hexagonal MgPbCaCl6 [P-6, No. 174] by r²SCAN+rVV10 → mean atomic volume 21.7 Å^3/atom
rhombohedral erbium oxyfluoride by r²SCAN (remark: 4f moments left out) → magnetic moment 0.00 Bohr magnetons per atom
orthorhombic AgBrCl8 [Pccm, No. 49] by PBE → calculated density 1.83 g/cm^3, signed distance to the hull of all other phases (positive above) 2 meV per atom, cohesive energy per atom 1.66 eV/atom
triclinic NbCoLi3O5 [P1, No. 1] by r²SCAN+U → maximum local magnetic moment 2.58 μB, magnetization 0.00 T, ferromagnetic stabilization energy relative to the lowest competing magnetic order -26 meV per magnetic atom
tetragonal Os4EuB4 [P4_2/n, No. 86] by PBE → E_f -0.32 eV/atom
orthorhombic PdGdAs [Pnma, No. 62] by r²SCAN → mean atomic volume 19.6 Å^3/atom
LiVO2 [I41/amd], double counting: following, kelvin: 600 by PBEsol+DMFT at 600 K, paramagnetic → calculated energy gap of the paramagnetic state from dynamical mean-field theory 0.0 eV, maximum single-axis long-lived local moment of the paramagnetic phase from DMFT 1.8 μB, highest DMFT-calculated instantaneous local moment along the quantization axis 2.12 μB
rhombohedral cesium hexafluoroscandate (Cs3ScF6) [R-3c, No. 167] by r²SCAN → mean atomic volume 23.5 Å^3/atom
tetragonal Mo2U11N7 [I4/mmm, No. 139] by the learned potential PET-OMATPES, at its own relaxed structure and not DFT's → volume V after geometry optimisation with a machine-learned force field 15.95 Å^3/atom, MLIP formation energy (MLIP-relaxed structures) -0.983 eV/atom, ML-potential decomposition energy (negative if stable, all structures relaxed with the same potential) 96 meV per atom
monoclinic PtMgLa2O6 [P2_1/c, No. 14] by HSE06 → calculated band gap 3.96 eV
tetragonal CoYSi [P4/nmm, No. 129], without spin polarization by r²SCAN → shear elastic modulus 62 GPa, Young's modulus of elasticity 149 GPa
monoclinic NbClF3 [C2/m, No. 12] by r²SCAN+rVV10 → calculated Eg^dir 1.73 eV